Calculated properties

[hybrid DFT (HSE06)] ErMn2Si2 in I4/mmm, La substituting for Er, 1 in 5 (remark: doubtful: the cells may be in different spin or electronic states, so their differences needn't come from the stated change): average DOS within approximately ±0.4 eV of the Fermi level = 0.377 states/eV per atom, DOS spin polarization near E_F = -12.69 %, total magnetic moment per cell = 46.42 μ_B, largest local spin magnetic moment μ_spin = 3.364 μ_B
[DFT (r2SCAN)] orthorhombic Ta-Mo-Rh-Co compound TaMo3Rh2Co2 in Fmm2: average DOS within approximately ±0.4 eV of the Fermi level = 0.750 states/eV per atom, Hill shear modulus = 105.4 GPa, modulus of elasticity (Hill average) = 280.0 GPa, frequency of the highest optical mode at Γ in the computed cell = 260.3 cm-1, ΔE_mix vs. Pmmm Mo2RhCo and Pmmm Ta2RhCo = -8.238 meV/atom, ν_H = 0.328